Calculated properties

Crystal & Case & Method & Remark & Height relative to the layer mid-plane (negative below) [Å] \\
\hline
one zirconium atom on free-standing monolayer 1H-MoSe2 with oxygen in place of one selenium of the upper face & as adsorbed, incident from above & r2SCAN+rVV10 & this method missed its lab check & 2.30 \\
one V atom on free-standing monolayer 1H-WSe2 with a vacancy of one W and three of its Se neighbours (cut from the upper face) & where it lands from below & r2SCAN+rVV10 & this method missed its lab check & -0.15 \\